Simulation summary

rev-vdW-DF2 predicts that SiF₃I_ad → SiF₂I_ad + F_ad on PtSi (011) (Si-terminated, axes b < a < c) (remark: this method missed its lab check; further bonds break past the saddle) has a reaction barrier measured from the adsorbed reactant of 0.78 eV and an E_TS − E(gas-phase reactant) of 0.44 eV. r2SCAN+rVV10 predicts that the band of the Mo-Cl stretch of Cl bonded to Mo and Ru (one mode per cell) at the reacting site after the step MoOCl4 → MoOCl3* + Cl* on bare Ru(0001) (1.0 nm² cell) (remark: the product may have lower forms) has a mean internuclear distance r of the bonds taking part in the stretch of 2.367 angstrom, a Cartesian force constant of the bonded pair projected onto the bond axis of 7.8 eV/Å² and a share of the assigned vibration in the band of 73 %. ωB97X-D3(BJ) gives gaseous TaF4Cl (name: chlorotetrafluorotantalum) a largest F–Ta–F bond angle of 173 °. HSE06 + Boltzmann transport with a constant relaxation time gives calcium nickel nitride (CaNiN) (#131) (r²SCAN geometry) (remark: the same calculation in r2SCAN missed its lab check on Hall coefficients for a constant mean free path; a component's sign depends on the scattering that is assumed; so anisotropic that a polycrystal's value can lie far from the mean; numerically unsure, as it hardly conducts in one direction) a low-field ordinary Hall constant at 295 K for a field applied along the a direction (positive if hole-like) of 1.79 ×10⁻¹⁰ m³/C, a 295 K low-field ordinary Hall coefficient (B along c, electrons negative, holes positive) of 0.244 ×10⁻¹⁰ m³/C and a directionally averaged low-field Hall coefficient R_0 at T = 295 K of 1.27 ×10⁻¹⁰ m³/C. HSE06 (relaxed in HSE06) predicts that molecular H₂ trapped interstitially in an amorphous In/Ga/Zn oxide, In:Ga:Zn = 1:1:2 (E_F at the conduction band minimum, H₂ gas reservoir, average for sites adjoining voids) (remark: a learned potential made the glass; not checked against measurements) has a formation energy of molecular H₂ (q = 0) of 0.21 eV. hybrid DFT (HSE06) predicts that wurtzite Al0.75Sc0.25N with Zn on 12.5% of the cation sites and compensating vacancies on 4.17% of the N sites (stress-free, one quasi-random Al30Sc12Zn6N46 cell) (remark: the same calculation in r2SCAN+rVV10 missed its lab check) has a basal-plane high-frequency permittivity ε_∞,11, 3 ∥ c of 4.78 and an ion-clamped dielectric constant parallel to c of 5.01. PBE0-D3(BJ) on r2SCAN+rVV10 geometries predicts that the reaction Si-H + HF → Si-F + H2 of one molecule with one Si-H bond in hydrogenated amorphous silicon carbide (SiC:H) with 42% H (modelled as Si40C44H60) (at one 1.51 Å bond picked as typical, with the attacked Si bonded to 1 H and 3 C, and the leaving H to 1 Si) (remark: barely checked against measurements; the glass is a bond-switching model; probably about 0.2 eV too low, to judge by coupled cluster on molecules) has a saddle-point energy (isolated molecule + pristine glass taken as zero) of 1.36 eV and a barrier height from the molecule's lowest-energy configuration adjacent to the bond of 1.64 eV. HSE06-D3(BJ)//r2SCAN+rVV10 gives the reaction O-H* + RuCp2 → O-Ru(C5H5)* + CpH (first ligand exchange) on α-cristobalite SiO₂(101) terminated by 4.9 non-geminal single silanol groups per nm² (surface supercell of 1.63 nm²) (remark: r2SCAN+rVV10 missed its lab check on barriers) an activation energy with respect to the adsorbed reactant of 2.07 eV, a ΔE‡ measured from the infinitely separated reactants of 1.18 eV, a reverse activation barrier measured from the adsorbed final state of 0.60 eV and a ΔE‡_overall, largest rise from any state to a subsequent one, desorption step included of 3.11 eV. ωB97M-V//ωB97X-D3(BJ) gives gaseous RuCp(SiH3)(CO)2 (name: dicarbonyl(cyclopentadienyl)(silyl)ruthenium) a Ru(4d) character of the hole left by vertical ionisation of 38 %, a C(2p) character of the hole left by vertical ionisation of 36 %, an O(2p) character of the hole left by vertical ionisation of 12 %, a Si(3p) character of the hole left by vertical ionisation of 8 % and a root-mean-square (RMS) radius of the orbital from which the electron is removed in vertical ionization of 2.0 angstrom. CCSD(T)//PBE0-D3(BJ) predicts that the gas-phase reaction MoF(OH)4 → MoF(OH)3 + OH (remark: not checked against measurements) has a bond-breaking enthalpy at 298 K of 341.1 kJ/mol. transition-state theory on ωB97M-V//r2SCAN+rVV10 gives the reaction O-H* + HfCl4 → O-HfCl3* + HCl at a full inhibitor layer of (dimethylamino)trimethylsilane (bound by SiMe3(NMe2) + H* → SiC3H9* + C2H7N; 2.7 per nm²), less one molecule per cell, on a-Al₂O₃ with a surface OH coverage of 7.2 per nm² (at a gas pressure of 10 Pa, in a 1.11 nm² simulation cell) (remark: not checked against measurements; one patch of a glass that a learned potential made; the slab has a lower form; with estimated vibrations) a log10 of the net rate per site in s⁻¹ at 150 °C, ignoring competing reactions of 2.3, a log10 of the net rate per site in s⁻¹ at 250 °C, ignoring competing reactions of 3.9 and a log10 of the net rate per site in s⁻¹ at 350 °C, ignoring competing reactions of 4.1. HSE06-D3(BJ)//r2SCAN+rVV10 predicts that the reaction Zr* + 4 F* + pyridine(g) → Zr vacancy + ZrF4(py)(g) (py = pyridine) at a top Zr atom (originally bonded to already come out onto the surface, 6.4 Å from its site, and has 6 F) on fluorinated monoclinic ZrO2(-111), with 18.0 F per nm² (in a rebuilt form of the surface, 1.33 nm² cell) (remark: not checked against measurements; the surface has many rebuilt forms, and lower ones may exist; the surface is metastable, as it has a lower form) has an overall reaction energy per atom removed of 1.39 eV.